With r²SCAN+D3(BJ), we obtain for a (11-20) slab of SrCu2Se2 [P-3m1] (slab thickness = 6.2 Å) a computed band gap of 1.4 eV.
With r²SCAN+rVV10, we obtain for a (110) slab of V5Mo3 [P4/mmm] (slab thickness = 10.7 Å) a computed band gap of 0.0 eV.
With HSE06, we obtain for a neutral vacant lanthanum site (next to 3 Au, 1 La and 12 Ni) in La3Ni8Au [Cm] (supercell of 36 atoms) (remark: doubtful: a label or description may not fit the structure that was computed) a density of states within about 0.4 eV of the Fermi level of 0.472 states/eV per atom.
Calculations on Pb4SnSeTe4 [R-3m] with LDA (remark: doubtful) yield a mean electron mass of 0.12 m_e.
With r²SCAN, we obtain for Ba3BiO [Pm-3m] a lattice constant a of 5.447 Å.
Calculations on a (001) slab of Au4Al [I4/m] (slab thickness = 9.5 Å) with HSE06 yield a density of states within about 0.2 eV of the Fermi level of 0.281 states/eV per atom.
Calculations on the (001) surface of Co5Ga6 [Immm] (18.0 Å film) with LDA yield a computed band gap of 0.0 eV.
With HSEsol, we obtain for a (110) slab of Ag2In3 [C2/m] (slab thickness = 9.0 Å) (remark: doubtful) a density of states within about 0.2 eV of the Fermi level of 0.286 states/eV per atom.
Calculations on the (100) surface of Ru3Ir [Pmmn] (4.3 Å film) with MS-B86bl yield a density of states within about 0.2 eV of the Fermi level of 1.482 states/eV per atom.
With MACE-MPA-0 (machine-learned potential), we obtain for a neutral vacant lanthanum site (site 1 of 3) in La5Si2Sb [Fmmm] (32-site supercell, all Δμ = 0 relative to the elemental phases) a defect formation energy of 0.7 eV.
With HSE06, we obtain for the (110) surface of Mg2AuSn [P4/mmm] (13.8 Å film) a density of states within about 0.2 eV of the Fermi level of 0.293 states/eV per atom.
Calculations on La2Zn3Ag5 [C2] with SOGGA yield an energy of formation of -0.2 eV/atom.
With r²SCAN, we obtain for Y8Te [P-62m] a density of states within about 0.4 eV of the Fermi level of 1.128 states/eV per atom.
With GGA-PBEsol, we obtain for NaAg2Cl3 [I4/mmm] an energy of formation of -0.9 eV/atom.
Calculations on Sc2CuGa2 [C2/m] with r²SCAN yield a density of states within about 0.2 eV of the Fermi level of 0.519 states/eV per atom.
Calculations on an antimony substitutional on selenium (site 1 of 4) in Ti2NbMoSe8 [P1] (on 1 of 32 sublattice sites) with r²SCAN+D3(BJ) yield a substitution energy of 2.1 eV.
Calculations on a (100) slab of Mg2LaZn2 [I4/mmm] (slab thickness = 4.3 Å) with LDA (remark: doubtful: it includes the strain energy of another functional's geometry) yield a surface energy of 1.0 J/m2.
With r²SCAN, we obtain for Na substituting for In in InGaZnO4 [R3m] (1 in 7) a net spin moment of the cell of 2 μB and a largest spin moment on one atom of 0.183 μB.
With r²SCAN+SOC, we obtain for Ge3Bi2S6 [R3m] a density of states within about 0.4 eV of the Fermi level of 0.208 states/eV per atom.
With GGA-PBEsol, we obtain for a (110) slab of Ti8N3O2 [C2/m] (slab thickness = 15.1 Å) a density of states within about 0.2 eV of the Fermi level of 0.752 states/eV per atom.
Calculations on a (11-20) slab of Ca2SnTe3 [P-3m1] (slab thickness = 13.4 Å) with HISS yield a computed band gap of 1.8 eV.
Calculations on neutral lithium in an interstitial position in In2GaP2As [I-4m2] (30-site supercell, all Δμ = 0 relative to the elemental phases) with r²SCAN yield a defect formation energy of 0.2 eV.
Calculations on a neutral vacant tungsten site (site 1 of 4) in Ta2W4Mo [Cm] (supercell of 28 atoms) with r²SCAN yield a mean outward shift of the defect site's first shell of neighbours of -0.039 Å and a largest shift of a host atom of 0.110 Å.
With optB88-vdW, we obtain for a neutral O interstitial in Mg2BrI3 [Pm] (24-atom cell) a computed widest gap near the Fermi level of 1.933 eV and a computed gap between filled and empty levels of 1.933 eV.